At the PBE level, a sheet of WMoSe6 shows a work function of 4.8 eV.
At the PBEsol level, a 2D slab of NbSeTe (in-plane strain: -2%, biaxial) shows a work function of 5.0 eV.
According to PBE, a 2D slab of tantalum tungsten sulfide Ta$_{4}$WS$_{10}$ has a work function of 5.8 eV.
According to PBEsol, a 2D slab of TaMoSe$_{3}$Te (in-plane strain: +1%, biaxial) (remark: doubtful) has a work function of 5.5 eV.
At the PBEsol level, a 2D slab of hafnium zirconium tin telluride HfZrSn$_{2}$Te$_{8}$ (in-plane strain: -1.5%, biaxial) shows a work function of 4.9 eV.
According to LDA, a 2D slab of NbSnSe$_{2}$Te$_{2}$ (in-plane strain: +1.2%, biaxial) (remark: doubtful) has a work function of 5.3 eV.
At the LDA level, a 2D slab of SnHgTeSe (-1.5% in-plane uniaxial strain perpendicular to the shortest lattice vector) (remark: doubtful) shows a work function of 4.9 eV.
According to PBEsol, a sheet of V2MoReS8 (+4.5% uniaxial strain in its plane, at right angles to a shortest lattice vector) has a work function of 5.9 eV.
According to PW91, a 2D slab of VHfS$_{2}$Se$_{2}$ (remark: doubtful) has a work function of 5.4 eV.
According to r2SCAN, a 2D slab of Ti$_{4}$SeS$_{7}$ has a work function of 5.7 eV.
At the revPBE level, a 2D slab of niobium telluride NbTe$_{2}$ shows a work function of 4.9 eV.
According to PBEsol, a 2D slab of tungsten rhenium oxide WReO$_{6}$ (remark: doubtful) has a work function of 6.9 eV.
At the HSE06 level, a 2D slab of molybdenum selenide MoSe$_{2}$ (remark: doubtful: this k-mesh is coarse for a metal) shows a work function of 4.5 eV.
According to PBEsol, a 2D slab of copper iodide CuI$_{2}$ has a work function of 5.6 eV.
According to HSE06, a sheet of CuO (remark: doubtful: this k-mesh is coarse for a metal) has a work function of 5.4 eV.
According to PBE, a sheet of WMoO6 (remark: doubtful) has a work function of 7.9 eV.
At the LDA level, a 2D slab of niobium molybdenum sulfide NbMoS$_{4}$ shows a work function of 6.2 eV.
At the PBEsol level, a 2D slab of W$_{2}$SnS$_{5}$Se (remark: doubtful) shows a work function of 5.5 eV.
At the PBE level, a 2D slab of ReSSe shows a work function of 4.3 eV.
At the PBEsol level, a 2D slab of PdPtAsI (in-plane strain: +1%, biaxial) (remark: doubtful) shows a work function of 4.9 eV.
According to HSEsol, a 2D slab of zinc aluminum telluride ZnAl$_{2}$Te$_{4}$ (remark: doubtful: this k-mesh is coarse for a metal) has a work function of 3.5 eV.
At the PBEsol level, a 2D slab of TaWS$_{2}$Se$_{2}$ (remark: doubtful) shows a work function of 5.7 eV.
According to PBE, a 2D slab of FeCoTe₂ (remark: doubtful) has a work function of 3.9 eV.
At the PBE level, a 2D slab of HfSnS$_{2}$Se$_{2}$ (in-plane strain: -1.6%, biaxial) shows a work function of 6.0 eV.